compound; case; method; remark; result
hydroxylated (0001) slab of wurtzite ZnO (bridging OH: 5.6 nm⁻²); "Si atom (in C3H9Si; bonded to 3 C, and to O of the surface) of reacted SiHMe3 (split into C3H9Si (on O) and H (on Zn)), adsorption density 0.92 nm⁻²"; r²SCAN on r²SCAN+rVV10 geometries; "the slab has an unscreened polarization field; other products may be lower"; "Bader charge of Si (ground state) 2.91 e; Bader charge of Si (with the core hole, counting its charge) 2.27 e; adsorbate's gain of Bader electrons with the core hole (which overstates the charge transfer) 0.26"
hydroxylated rutile SnO2(110), with 4.7 terminal OH and 4.7 bridging OH per nm²; ordered monolayer of the silanetriol C8H20O3Si (O-H* + R-Si(OH)3 → O-Si(OH)2R* + H2O, R = octyl), 3.11 molecules per nm², 2 per cell; rev-vdW-DF2; "not checked against measurements; sensitive to the slab's thickness; the silanes aren't cross-linked"; "reaction energy per molecule (from the uncoated surface and the gas, negative if favourable) -1.01 eV; reaction energy per area (from the uncoated surface and the gas, negative if favourable) -3.1 eV/nm²"
Si2H6(ads) on Si-terminated t-WSi2(112) (O precoverage = 12.9 nm⁻²); supercell area of 1.24 nm²; r²SCAN+rVV10//rev-vdW-DF2; "the same calculation in rev-vdW-DF2 missed its lab check on clean surfaces; the surface itself rearranges; may include a further rebuilding of the surface"; adsorption energy (negative if bound) -0.66 eV
amorphous indium-gallium oxide (3:1 In:Ga); "In atom (neighbours O at 2.03, 2.05, 2.15 and 2.21 Å; nearest metal Ga at 3.12 Å; 2.26 Å from the defect) at an O vacancy (charge +1; the missing O was bonded to 2 In and 1 Ga; nearest metals Ga at 1.7 Å, In at 2.3 Å, In at 2.4 Å, In at 3.1 Å and Ga at 3.5 Å)"; LAK on r²SCAN geometries; "a learned potential made the glass; this form is never the stable one in HSE06"; "net s spin on the atom (in its PAW sphere) -0.001 electrons; net p spin on the atom (in its PAW sphere) 0.001 electrons; net d spin on the atom (in its PAW sphere) 0.009 electrons"
bixbyite diindium trioxide; Ni dopant on an In site, In site of S6 symmetry, q = -1, 2 unpaired e⁻, no free-carrier scattering, n_d = 1×10²⁰ cm⁻³; r²SCAN + T-matrix and Boltzmann transport; "this method missed its lab check on dopants that give free carriers; leaves out scattering by the defect's spin or reorientation"; lattice thermal conductivity at 300 K (with only the defect's mass change) 13.1 W/(m K)
a-InGaZnO4; "Zn atom (bonded to 5 O; 3.39 Å from the defect) at an O vacancy (charge +2; the missing O was bonded to 1 In and 2 Zn; nearest metals Zn at 2.0 Å, In at 2.2 Å, Zn at 2.4 Å, Ga at 2.7 Å and Ga at 2.7 Å)"; r2SCAN; "such values missed their lab check; a learned potential made the glass"; "quadrupole coupling C_Q of ⁶⁷Zn 19.6 MHz; field-gradient asymmetry η 0.16"
adsorbed CH3C(CH3)N on θ-CuAl2(101) with mixed Al/Cu termination; -; optB88-vdW//rev-vdW-DF2; the same calculation in rev-vdW-DF2 missed its lab check; formation energy (against CH4(g), NH3(g) and H2(g)) 1.74 eV
transfer of one hydrogen atom from N2H4* to the surface, leaving NH2NH*, on Ir(211) initially covered with 1.6 Cp rings/nm²; supercell area of 1.82 nm²; RPBE//rev-vdW-DF2; the clean surface's cell may differ in width; energy of the transition state less that on the clean surface, both relative to the gas 0.44 eV
the product complex of the gas-phase ligand exchange VOCl3 + AlI3 → VOCl2I + AlClI2; singlet; ωB97M-V//ωB97X-D3(BJ); not checked against measurements; enthalpy at 298 K relative to the separated reactants -68.5 kJ/mol
initially bare Mo(100), then modified (added N: 1.3 per nm²); recoil ejection of MoN from the surface, kick along the outward normal to the group MoN as a whole with ligands that it shared with its neighbours, which has 9 Mo-Mo and 4 N-Mo bonds to the surface and whose Mo lies 0.60 Å below the highest atom, 0.79 nm² cell at 0 K, one trajectory after a recoil of 8.047 eV, the departing fragment being the kicked atoms with any ligands that hung on them, less any that have broken away; r²SCAN molecular dynamics; -; "kinetic energy of the departing fragment along the normal (at 190.84 fs) 0.17 eV; kinetic energy of the departing fragment along the normal (at 202.06 fs) 0.52 eV"
antipolar orthorhombic (Pbca) Hf0.5Zr0.5O2 with Sc on 12.5% of the cation sites and compensating vacancies on 3.12% of the O sites; clamped to the polar phase's (001) plane at 0% biaxial strain, in its own lowest orientation, one quasi-random Hf14Zr14Sc4O62 cell; r²SCAN+rVV10; -; "effective coordination number of O 3.4; mean bond length of O 2.137 Å"
4H-carborundum; P–O complex (P_{C}–O_{i}), 4H polytype, charge 0, spin 1/2, on the quasi-cubic site of C, about C1 symmetry, nucleus: C with 4 Si at 1.84 to 1.89 Å, 1.87 Å from the atom with the most spin; HSE06; "this charge is never the stable one; probably depends on the cell's size; sensitive to the k-mesh; rough, as it's sensitive to the k-mesh"; "principal ¹³C hyperfine value (smallest in size) 53.9 MHz; principal ¹³C hyperfine value (middle in size) 55.1 MHz; principal ¹³C hyperfine value (largest in size) 56.7 MHz; core-polarization part of the isotropic ¹³C hyperfine coupling 1.47 MHz"
aqueous cleavage of the Zn-O bond of Zn(OH)(H2O)2-OZn(OH)(H2O)2 (a cluster model of an oxide of In, Ga, Zn or Sn, such as IGZO or ITO) by two HF; microsolvated by 3 additional H2O, c(preassociated etchant) = 1 mol/L, entering ligand first adds to the metal center; LC-ωPBE-D3(BJ)/SMD//B3LYP-D4; "this method missed its lab check; in ωB97M-V/SMD it lies below a neighboring minimum, so is no barrier from that side; includes the metal's uptake of water; the metal may hold too few waters; forms with a further bridge, which can be much lower, were left out"; Gibbs energy of the fourth transition state relative to the separated reactants (Zn-O breaks, 25 °C) -28.6 kJ/mol
reaction Rh(cod)(Cp)* → Rh(cyclo[CCH2CH2CHCHCH2CH2CH])(Cp)* + H* on Rh(211) precovered with 11.2 H per nm²; 1.78 nm² cell, cod: 1,5-cyclooctadiene; rev-vdW-DF2; "this method missed its lab check on clean surfaces' barriers; an adsorbate's ring lies on the surface, and has nearly left its metal; the barrier may be too high, as the path starts above the reactants' lowest state"; activation barrier from the adsorbed reactant 1.02 eV
amorphous SiO2 with 4.1 × 10¹⁴ OH groups/cm²; "reaction O-SiMe2Cl* + H2O → O-SiMe2(OH)* + HCl (co-reactant's ligand exchange; following O-H* + SiMe2Cl2 → O-SiMe2Cl* + HCl; the grafted Si is bonded to one O of the surface), cell area 1.45 nm²"; HSE06-D3(BJ)//r²SCAN+rVV10; "not checked against measurements; one patch of a glass that a learned potential made"; "adsorption energy before reaction (negative if bound) -0.49 eV; reaction energy (from the separated reactants to the separated products) -0.04 eV; reaction energy (from the separated reactants to the separated products, at the best site found) -0.11 eV; reaction energy (from the separated reactants to the adsorbed products, before desorption) -0.40 eV; desorption energy of the gaseous product 0.36 eV"
fluorinated (-111) facet of m-HfO2 carrying 18.3 F per square nanometre; "reaction Hf* + 4 F* + 4 Zn(C2H5)2(g) → Hf vacancy + Hf(C2H5)4(g) + 4 ZnF(C2H5)(g) at a top Hf atom (originally bonded to 6 F; already out on the surface, 6.3 Å from its lattice site), with surface reconstruction, 1.31 nm² surface cell"; HSE06-D3(BJ)//r²SCAN+rVV10; "r2SCAN+rVV10 missed its lab check on which materials etch; the surface has many rebuilt forms, and lower ones may exist; the surface is metastable, as it has a lower form"; overall reaction energy per atom removed 7.28 eV